Calculations on 8H-ZnS [P6₃mc, No. 186] with mBJ yield an orientationally averaged effective hole mass (harmonic average) of 0.597 mₑ. Measurements on ZnS (phase not stated) find a hole mass of 0.59 m_e.
With PBEsol, we obtain for SnSi₃C₄ [Amm2, No. 38] ([100] axis strained uniaxially by +1.6%) an orientationally averaged effective hole mass (harmonic average) of 0.449 mₑ, an E(ε) − E(0) of 3.295 meV atom⁻¹ and a stress along the uniaxial loading direction (positive for tension) of 5.671 GPa.
Calculations on rutile TiO2 [P42/mnm] with PBE yield an orientationally averaged effective hole mass (harmonic average) of 3.539 mₑ. In the lab, TiO2 (anatase, I41/amd) shows a hole mass of 0.8 m_e (298 K).
With PBE, we obtain for Ga3ScO6 [R3] an orientationally averaged effective hole mass (harmonic average) of 2.078 mₑ.
With PBE, we obtain for ScNbO4 [Cmmm] an orientationally averaged effective hole mass (harmonic average) of 2.173 mₑ, a Voigt–Reuss–Hill shear modulus of 90.14 GPa and a Hill-averaged Young's modulus of 232.3 GPa.
With PBE, we obtain for MgHfTa₂O₈ [C2, No. 5] (remark: doubtful) an orientationally averaged effective hole mass (harmonic average) of 2.734 mₑ.
Calculations on MgZn4S5 [R3m] (-3% biaxial strain in the (0001) plane) with PBE+D3 yield an orientationally averaged effective hole mass (harmonic average) of 0.507 mₑ.
Calculations on Pd₃Nb₂Se₈ [Pbam, No. 55] with PBEsol (remark: doubtful) yield an orientationally averaged effective hole mass (harmonic average) of 0.827 mₑ.